Calculated properties

Within HSE06 with spin-orbit coupling where it matters, averaged at 300 K, over all directions, Tl<sub>2</sub>SrTe<sub>2</sub> (space group P4/nmm, No. 129) is found to have an average hole effective mass (HSE06) of 0.29 mₑ.

RhSiSe (space group P21/c) (carriers: holes) was studied in HSE06 with spin-orbit coupling where it matters, averaged at 300 K, over all directions, where its average hole effective mass (HSE06) equals 0.35 mₑ.

Ba4SrSn5O15 (space group P4/mmm) was studied in HSE06 with spin-orbit coupling where it matters, averaged at 300 K, over all directions, where its average hole effective mass (HSE06) equals 2.48 mₑ.

HgBe2Te3 (space group Imm2) (carriers: holes) was studied in HSE06 with spin-orbit coupling where it matters, averaged at 300 K, where its average hole effective mass (HSE06) equals 0.34 mₑ.

Within HSE06 with spin-orbit coupling where it matters, averaged at 300 K, chalcopyrite CuAlSe<sub>2</sub> (space group I-42d, No. 122) is found to have an average hole effective mass (HSE06) of 0.77 mₑ.

Within HSE06 with spin-orbit coupling where it matters, averaged at 300 K, over all directions, Hg<sub>3</sub>V<sub>2</sub>O<sub>6</sub> (space group P-1, No. 2) (carriers: holes) is found to have an average hole effective mass (HSE06) of 0.79 mₑ.

Within HSE06 with spin-orbit coupling where it matters, averaged at 300 K, over all directions, PdPtSe<sub>2</sub> (space group Pmmm, No. 47) (carriers: both) is found to have an average hole effective mass (HSE06) of 0.50 mₑ.

Within HSE06 with spin-orbit coupling where it matters, averaged at 300 K, Tl<sub>8</sub>CaO<sub>5</sub> (space group R-3m, No. 166) (carriers: both) is found to have an average hole effective mass (HSE06) of 0.97 mₑ.

Within HSE06 with spin-orbit coupling where it matters, averaged at 300 K, Tl4O3 (space group P21/m) (carriers: both) is found to have an average hole effective mass (HSE06) of 0.84 mₑ.

MgZn<sub>2</sub>As<sub>2</sub> (space group P-3m1, No. 164) was studied in HSE06 with spin-orbit coupling where it matters, averaged at 300 K, where its average hole effective mass (HSE06) equals 0.71 mₑ.

LuHfNb3W3O20 (space group Cmm2) (carriers: holes) was studied in HSE06 with spin-orbit coupling where it matters, averaged at 300 K, over all directions, where its average hole effective mass (HSE06) equals 0.64 mₑ.

Within HSE06 with spin-orbit coupling where it matters, averaged at 300 K, rock-salt PbSe (space group Fm-3m, No. 225) is found to have an average hole effective mass (HSE06) of 0.07 mₑ. As measured, PbSe (Fm-3m) has a hole mass of 0.34 m_e (300 K).

Within HSE06 with spin-orbit coupling where it matters, averaged at 300 K, over all directions, Li<sub>6</sub>Mg<sub>2</sub>SnS<sub>6</sub> (space group R-3, No. 148) is found to have an average hole effective mass (HSE06) of 1.56 mₑ.

Within HSE06 with spin-orbit coupling where it matters, averaged at 300 K, Zn<sub>4</sub>In<sub>2</sub>As<sub>3</sub>I<sub>5</sub> (space group Amm2, No. 38) is found to have an average hole effective mass (HSE06) of 0.61 mₑ.

AuVO3 (space group Imma) (carriers: holes) was studied in HSE06 with spin-orbit coupling where it matters, averaged at 300 K, over all directions, where its average hole effective mass (HSE06) equals 0.73 mₑ.

ordered W<sub>0.5</sub>Mo<sub>0.5</sub>N<sub>2</sub> (space group P-6m2, No. 187) was studied in HSE06 with spin-orbit coupling where it matters, averaged at 300 K, over all directions, where its average hole effective mass (HSE06) equals 0.40 mₑ.

BaMgCdAs2 (space group Cmme) (carriers: both) was studied in HSE06 with spin-orbit coupling where it matters, averaged at 300 K, over all directions, where its average hole effective mass (HSE06) equals 0.27 mₑ.

Within HSE06 with spin-orbit coupling where it matters, averaged at 300 K, over all directions, AlSiP (space group P3m1) is found to have an average hole effective mass (HSE06) of 0.58 mₑ.

Within HSE06 with spin-orbit coupling where it matters, averaged at 300 K, over all directions, Hg<sub>3</sub>TeI<sub>4</sub> (space group Cc, No. 9) is found to have an average hole effective mass (HSE06) of 1.14 mₑ.

Ge<sub>5</sub>S<sub>18</sub> (space group P2, No. 3) (carriers: holes) was studied in HSE06 with spin-orbit coupling where it matters, averaged at 300 K, over all directions, where its average hole effective mass (HSE06) equals 1.07 mₑ.

Be3WN4 (space group P-43m) (carriers: holes) was studied in HSE06 with spin-orbit coupling where it matters, averaged at 300 K, where its average hole effective mass (HSE06) equals 0.92 mₑ.

Within HSE06 with spin-orbit coupling where it matters, averaged at 300 K, NaCl-type LiH is found to have an average hole effective mass (HSE06) of 0.46 mₑ.

InS (space group Pnnm) was studied in HSE06 with spin-orbit coupling where it matters, averaged at 300 K, over all directions, where its average hole effective mass (HSE06) equals 0.58 mₑ.

LiZnInAsP (space group Pmm2, No. 25) was studied in HSE06 with spin-orbit coupling where it matters, averaged at 300 K, where its average hole effective mass (HSE06) equals 0.25 mₑ.

WAs<sub>2</sub>Te<sub>2</sub> (space group P3m1, No. 156) was studied in HSE06 with spin-orbit coupling where it matters, averaged at 300 K, over all directions, where its average hole effective mass (HSE06) equals 0.70 mₑ.

InGe<sub>2</sub>Te (space group P-3m1, No. 164) (carriers: both) was studied in HSE06 with spin-orbit coupling where it matters, averaged at 300 K, over all directions, where its average hole effective mass (HSE06) equals 0.27 mₑ.

HgZn2Te2I2 (space group P-4m2) (carriers: both) was studied in HSE06 with spin-orbit coupling where it matters, averaged at 300 K, where its average hole effective mass (HSE06) equals 0.57 mₑ.

Within HSE06 with spin-orbit coupling where it matters, averaged at 300 K, TlAlSe<sub>2</sub> (space group I4/mcm, No. 140) (carriers: both) is found to have an average hole effective mass (HSE06) of 0.50 mₑ.

Sr<sub>3</sub>PbO<sub>4</sub> (space group Pm-3m, No. 221) was studied in HSE06 with spin-orbit coupling where it matters, averaged at 300 K, over all directions, where its average hole effective mass (HSE06) equals 0.15 mₑ.

Si(SO<sub>4</sub>)<sub>2</sub> (space group P-3, No. 147) was studied in HSE06 with spin-orbit coupling where it matters, averaged at 300 K, over all directions, where its average hole effective mass (HSE06) equals 3.54 mₑ.

ZnSiAs<sub>2</sub> (space group I2<sub>1</sub>2<sub>1</sub>2<sub>1</sub>, No. 24) (carriers: holes) was studied in HSE06 with spin-orbit coupling where it matters, averaged at 300 K, over all directions, where its average hole effective mass (HSE06) equals 0.41 mₑ.

Within HSE06 with spin-orbit coupling where it matters, averaged at 300 K, NaCl-type LaN is found to have an average hole effective mass (HSE06) of 0.61 mₑ.